{"compound": "NbPbCaNaO6", "space_group": "#216", "method": "MACE-MPA-0 (machine-learned potential)", "V/N [Å³ per atom]": 14}
{"compound": "IrBa", "space_group": "#63", "method": "MACE-MPA-0 (machine-learned potential)", "formation enthalpy [eV atom⁻¹]": -0.2}
{"compound": "YF3", "space_group": "#194", "method": "HSE06 hybrid DFT", "calculated E_gap [eV]": 9.8}
{"compound": "AuLiH2S2", "space_group": "#6", "method": "GW (G0W0@PBE)", "calculated E_gap [eV]": 1.6}
{"compound": "Al4In2As3P3", "space_group": "#156", "system": "(0001) plane strained biaxially by +1.5%", "method": "DFT-LDA", "directional harmonic mean hole mass ⟨1/mh*⟩⁻¹ [m0]": 0.218}
{"compound": "AgSnZnMnSe4", "space_group": "C2", "system": "spins parallel", "method": "GGA-PBEsol", "net magnetization [μ_B/atom]": 0.5}
{"compound": "La2PtAuGa4Al8", "space_group": "I4/mmm", "method": "HSE06 hybrid DFT", "remark": "doubtful", "C12 [GPa]": 62.22}
{"compound": "Al6Se5S", "space_group": "#156", "system": "(0001) plane strained biaxially by +3%", "method": "PBEsol+D3", "calculated E_gap [eV]": 1.0}
{"compound": "CrMnP2", "space_group": "#194", "method": "GGA-PBEsol", "V/N [Å³ per atom]": 12}
{"compound": "MgBe3SeTe3", "space_group": "R3m", "method": "GGA-PBEsol", "Debye temperature derived from elastic moduli [K]": 291.6}
{"compound": "Zr3Ru4Ge4", "space_group": "Immm", "method": "GGA-PBEsol", "calculated E_gap [eV]": 0.0}
{"compound": "Al2Se3", "space_group": "#33", "system": "-1.6% [100] uniaxial strain", "method": "HSE06 hybrid DFT", "calculated minimum direct band gap [eV]": 1.941, "expt.": "unstrained Al2Se3 (defect wurtzite, P63mc): band gap = 3.1 eV (300 K)"}